First-principles data

When Cr₂Se₂ICl (Pmm2) is calculated with hybrid DFT (HSE06), the calculated energy gap is 0.93 eV.